DFT results

With DFT (PBE), we obtain for K2GeBr6 (Fm-3m, No. 225) an energy relative to the P4/mnc phase of 4.68 meV atom⁻¹.
Calculations on monoclinic K2SnBr6 with PET-MAD-S 1.6 (machine-learned potential) yield an energy relative to the P4/mnc phase of -5.20 meV atom⁻¹.
Calculations on K2SnCl6 (P21/c) with DFT (LDA) (remark: doubtful: it includes the strain energy of another functional's geometry) yield an energy relative to the P4/mnc phase of -0.290 meV atom⁻¹.